{"compound": "gallium mononitride", "system": "Mn-In pair (Mn_{Ga}–In_{Ga}), charge -1, spin 5/2, about Cs symmetry, nucleus: Ga with 4 N at 1.89 to 1.96 Å, 3.24 Å from the atom with the most spin, mean of 2 alike", "method": "DFT-HSE06", "quadrupole coupling eQVzz/h of ⁶⁹Ga [MHz]": -13.6, "field-gradient asymmetry η": 0.31, "net spin on the atom (in its Voronoi cell) [electrons]": 0.010, "net s spin on the atom (in its PAW sphere) [electrons]": 0.003, "net p spin on the atom (in its PAW sphere) [electrons]": 0.003, "net d spin on the atom (in its PAW sphere) [electrons]": 0.003}